rhombohedral MgGeO3 (R32) was studied in RPBE+D3 (remark: doubtful: it includes the strain energy of another functional's geometry), where its formation energy from the elements equals -2.05 eV/atom. Experiment gives MgGeO3 (phase not stated) a formation enthalpy of -1208.3 kJ/mol (298 K). A neutral tellurium-site vacancy (site 3 of 3) in trigonal MoWSTe3 (P3m1) (24-atom simulation cell) was studied in DFT (PBE) (remark: doubtful), where its total spin magnetic moment of the cell equals 0.393 μ_B and its maximum local spin moment equals 0.168 μ_B. Within DFT (PBE), the (111) facet of cubic Mg2Si (Fm-3m) (slab thickness = 7.3 Å) (remark: doubtful: it includes the strain energy of another functional's geometry) is found to have a surface energy per unit area of 0.61 J m⁻². Within DFT (PBE), neutral antisite gallium on the aluminum sublattice (site 2 of 2) in monoclinic Al2Ga2InSb5 (Cm) (30-atom simulation cell) is found to have a theoretical energy gap between occupied and unoccupied states of 0.000 eV. Within DFT-LDA, hexagonal Sn2NiFe (P6/mmm) is found to have a total magnetic moment per atom of 0.42 μ_B/atom. A thin (110)-oriented layer of WO2 (with a thickness of about 10 Å) was studied in r2SCAN meta-GGA, where its theoretical VBM–CBM gap equals 0.00 eV. Sn2Ge7Si3 (P3m1) was studied in GFN1-xTB (tight binding), where its modulus of rigidity (Hill average) equals 27.35 GPa, its Young's modulus E in the Hill approximation equals 72.41 GPa, its elastic modulus C11 equals 105.6 GPa, its elastic modulus C12 equals 49.81 GPa, its elastic modulus C13 equals 43.71 GPa and its elastic modulus C33 equals 131.8 GPa. Within DFT (PBEsol), a two-dimensional crystal of Pb2SeS (remark: doubtful: the cell and its end members may not have kept one structure) is found to have an E_mix (reference: PbSe and PbS sheets of the same type) of 10.26 meV atom⁻¹.